{"formula": "trigonal VMoSe2Te2", "sg": "#156", "case": "on the lattice of WMoSe2Te2", "xc": "vdW-DF-cx", "density of states within about 0.2 eV of the Fermi energy [states/eV per atom]": 0.242, "spin polarization near E_F [%]": -35.73, "largest on-site spin moment [Bohr magnetons]": 0.949}
{"formula": "Ti2PtNiSi4", "sg": "Pm", "xc": "SCAN", "density of states within about 0.2 eV of the Fermi energy [states/eV per atom]": 0.321}
{"formula": "rhombohedral bismuth ruthenium iron oxide (BiRuFe2O6)", "sg": "#146", "xc": "LAK", "density of states within about 0.2 eV of the Fermi energy [states/eV per atom]": 0.468, "spin polarization near E_F [%]": -99.84, "largest on-site spin moment [Bohr magnetons]": 3.989}
{"formula": "hexagonal intermetallic ZrNiCu", "sg": "#189", "xc": "r²SCAN", "density of states within about 0.2 eV of the Fermi energy [states/eV per atom]": 0.701}
{"formula": "gamma-TiAl", "xc": "DFT-LDA", "density of states within about 0.2 eV of the Fermi energy [states/eV per atom]": 0.869, "mean carrier speed at the Fermi energy [10⁵ m/s]": 3.837, "relative energy E_rel vs. the CuPt-type polymorph [meV/atom]": -238.9}
{"formula": "monoclinic palladium nickel germanide (PdNi3Ge4)", "sg": "#6", "case": "-2.4% biaxial strain in the (010) plane, other dimensions held", "xc": "GGA-PBEsol", "density of states within about 0.2 eV of the Fermi energy [states/eV per atom]": 0.268, "elastic strain energy [meV/atom]": 18.15, "mean biaxial stress (tension positive) [GPa]": -8.822}
{"formula": "rhombohedral hafnium titanium nitride (Hf3TiN4)", "sg": "#166", "case": "+2.4% biaxial strain in the (10-10) plane, other dimensions held", "xc": "PW91", "density of states within about 0.2 eV of the Fermi energy [states/eV per atom]": 0.352}
{"formula": "rhombohedral Cd2PCl", "sg": "#166", "xc": "r²SCAN", "density of states within about 0.2 eV of the Fermi energy [states/eV per atom]": 0.131}